Simulation summary

[r²SCAN] orthorhombic Lu4NiGa in Imm2, ISPIN = 1: formation energy = -0.40 eV/atom
[r²SCAN+D4] monoclinic Ag2BiTeI3 in Pm: density = 6.24 g/cm³, energy above competing phases = 12 meV/atom
[HSEsol] Rb2AgSbCl6 in Fm-3m: calculated least direct gap = 3.18 eV, density = 3.49 g/cm³, energy above competing phases = 14 meV/atom
[r²SCAN] tetragonal MgOs2Si2 in I4/mmm: volume = 15.9 Å³/atom